Simulation summary

PbBi2Te4 (I-4m2) was studied in r2SCAN (remark: doubtful: it includes the strain energy of another functional's geometry), where its E_form equals -0.21 eV/atom. In the lab, PbBi2Te4 (R-3m) shows a formation enthalpy of -150 kJ/mol.
Within LDA, Zn3HgCdS5 (R3m, no. 160) is found to have an atomic volume of 21.2 Å3/atom.
Within LDA, TiZn2 (Fd-3m) (started as R32) is found to have a net magnetization of 0.30 μB per atom.
PdGe (P213) was studied in PW91, where its average DOS within approximately ±0.2 eV of the Fermi level equals 0.304 states/eV per atom.
Within PBE, Ge2STe (Cm, no. 8) is found to have an atomic volume of 25.1 Å3/atom.
MnFe2Co2Ni7 (Amm2) (-1.2% biaxial strain in the (001) plane) was studied in PBEsol, where its net magnetization equals 1.29 μB per atom.
Within LDA, ZnCdSSe (Pmm2, no. 25) ((010) in-plane biaxial strain of +2%) is found to have a strain energy of 6.130 meV atom⁻¹ and a half-trace of the in-plane stress tensor (compression negative) of 2.103 GPa.
Within PBEsol, TaTiPb2O6 (P4/mmm, no. 123) is found to have an atomic volume of 12.7 Å3/atom.
Within rev-vdW-DF2, WS2 (R-3m, no. 166) is found to have a calculated band gap of 0.00 eV. In experiments on WS2 (2H), the band gap is 1.4 eV (indirect, bulk).
Within PET-OMAD-S (machine-learned potential), KCsGe2Br6 (Pm, no. 6) (-1% strain applied along the [100] axis) is found to have an atomic volume of 34.3 Å3/atom.
Ga4TeSe3 (P3m1, no. 156) (-1.2% strain applied along the [11-20] axis) was studied in PBE+D3(BJ), where its atomic volume equals 25.8 Å3/atom.
PbCsCl3 (Pm-3m, no. 221) (at the lattice parameters of CsHgCl3) was studied in PBE0, where its calculated minimum direct band gap equals 2.494 eV.